First-principles data

Task: estimate the mBEEF result for tetragonal AgLa2Y (#119).
Answer: mean Fermi speed 2.578 10⁵ m/s

Q: What does DFT-PBEsol give for rhombohedral Al5AsSb4 (#160)?
A: The C13 is 30.75 GPa, the C33 is 109.2 GPa, the C44 is 26.80 GPa, the ν_H is 0.272, the empirical-model Hv is 4.574 GPa and the polycrystalline longitudinal sound velocity is 4.825 km/s.

Q: What does optB86b-vdW give for trigonal Ga4P3As (#156)?
A: The average volume per atom is 21.1 Å³ per atom.

Q: What does DFT-PBEsol give for trigonal Al3PAs2 (#156) ((0001) plane strained biaxially by +0.8%)?
A: The computed band gap is 1.31 eV.

Task: estimate the TPSSh result for cubic ScRhTe (#216) ((001) plane strained biaxially by +2.25%).
Answer: computed minimum direct energy gap 0.754 eV, energy relative to the unstrained structure 10.82 meV per atom and average in-plane normal stress (+ tensile, − compressive) 3.972 GPa

Q: What does vdW-DF3-opt1 give for monoclinic CsHF (#12) (+0.75% [100] uniaxial strain)?
A: The energy relative to the unstrained structure is 0.139 meV per atom and the σ_uniaxial (tensile > 0) is 0.311 GPa.

Task: estimate the DFT (LDA) result for cubic TiPdGe (#216).
Answer: directionally averaged hole effective mass (harmonic mean) 0.819 mₑ, Hill shear modulus 58.38 GPa, Hill-averaged Young's modulus 156.4 GPa, C11 209.5 GPa and C12 138.6 GPa

Q: What does revTPSS give for tetragonal SnGeO2 (#99) (remark: doubtful: it includes the strain energy of another functional's geometry)?
A: The mixing energy relative to SnO and GeO in the P4/nmm structure is 15.17 meV per atom.

Task: estimate the DFT-PBEsol result for cubic Ba2RuZnO6 (#225) (-1% [111] uniaxial strain) (remark: not the ground state).
Answer: electronic density of states near the Fermi level (within about 0.2 eV) 0.518 states/eV per atom, spin polarization near E_F 86.23 %, highest spin moment of any atom 1.021 μB, energy relative to the unstrained structure 0.808 meV per atom and σ_uniaxial (tensile > 0) -2.023 GPa

Task: estimate the DFT-r2SCAN result for In6NP4As (R3).
Answer: softest optical mode frequency at q = 0 (negative if unstable) 54.35 cm⁻¹

Task: estimate the AM05 result for TiNbMoCu (F-43m) (-0.5% biaxial strain in the (001) plane).
Answer: electronic density of states near the Fermi level (within about 0.2 eV) 0.994 states/eV per atom, mean Fermi speed 3.401 10⁵ m/s, energy relative to the unstrained structure 0.383 meV per atom and average in-plane normal stress (+ tensile, − compressive) -0.748 GPa

Q: What does LC-ωPBE give for tetragonal AgLu2AsSe2 (#119)?
A: The computed band gap is 6.70 eV.

Measurements on Sc2Se3 (Fddd) find a band gap of 2.13 eV.
Task: estimate the DFT-HSE06 result for rhombohedral scandium sesquiselenide (#148).
Answer: computed band gap 1.84 eV

Task: estimate the DFT-PBEsol result for tetragonal K4OBrI (#107) (remark: doubtful).
Answer: directionally averaged hole effective mass (harmonic mean) 1.508 mₑ

Q: What does DFT-r2SCAN give for NaS (Cmce)?
A: The static relative permittivity is 8.0.

Q: What does DFT-PBEsol give for KF3 (R-3m)?
A: The computed minimum direct energy gap is 2.277 eV.

Task: estimate the HISS result for VPt3 (Pm-3m) (-1.5% uniaxial strain along [001]).
Answer: softest optical mode frequency at q = 0 (negative if unstable) 125.1 cm⁻¹

Q: What does DFT-HSE06 give for ZrAu4 (I4/m) (on the lattice of TiAu4)?
A: The computed band gap is 0.00 eV.

Q: What does mBEEF give for orthorhombic Cd2HgSe3 (#44)?
A: The computed minimum direct energy gap is 0.526 eV.

Q: What does DFT (LDA) give for cubic Hf2NiIr (#225) (remark: doubtful)?
A: The mean Fermi speed is 4.419 10⁵ m/s.

Q: What does PET-OMAD-S+D3(BJ) (machine-learned potential) give for Na2ZnSnS4 (I-42m) (remark: without LO-TO splitting)?
A: The highest optical phonon frequency at Γ is 353 cm⁻¹.

Q: What does DFT-r2SCAN give for cubic TiIrCoAl (#216) (at 12 GPa)?
A: The net magnetic moment μ is 0.25 μB/atom.

Q: What does DFT-r2SCAN give for tetragonal TaNbC2 (#141)?
A: The average volume per atom is 11.2 Å³ per atom.

Q: What does DFT-r2SCAN give for rhombohedral La2PtAl3 (#166)?
A: The formation enthalpy is -0.79 eV/atom.

Q: What does PBEsol+SOC give for triclinic MnPdO4 (#2)?
A: The highest spin moment of any atom is 2.676 μB and the maximum magnitude of the site-projected orbital moment is 0.016 μB.

Task: estimate the DFT-PBEsol result for tetragonal MnZn3Te4 (#111).
Answer: cell length a 6.100 Å, lattice parameter c 6.085 Å, ρ 5.585 g/cm^3 and mean nearest-neighbor separation 2.636 Å

Task: estimate the DFT-r2SCAN result for tetragonal Ag2ScBO4 (#82) (shear strain of +1.2% between the [100] and [001] directions).
Answer: energy relative to the unstrained structure 0.077 meV per atom and shear stress 0.173 GPa

Q: What does DFT-r2SCAN give for hexagonal ZrCuSn (#186) ((0001) plane strained biaxially by +1.5%)?
A: The average volume per atom is 19.1 Å³ per atom.

Measurements on GaSb (F-43m) find a formation enthalpy of -41.84 kJ/mol (298 K).
Q: What does MS-PBEl give for GaSb (Pa-3) (remark: doubtful: it includes the strain energy of another functional's geometry)?
A: The formation enthalpy is -0.03 eV/atom.

Q: What does PET-MAD-S 1.6 (machine-learned potential) give for ScGaAl2N4 (P4mm) (at 4 GPa)?
A: The average volume per atom is 9.2 Å³ per atom.

Task: estimate the DFT-r2SCAN result for hexagonal Ta4Al3 (#191).
Answer: formation enthalpy -0.26 eV/atom

Q: What does PET-OMat-S (machine-learned potential) give for HfTa2W3 (P-3m1)?
A: The average volume per atom is 17.5 Å³ per atom.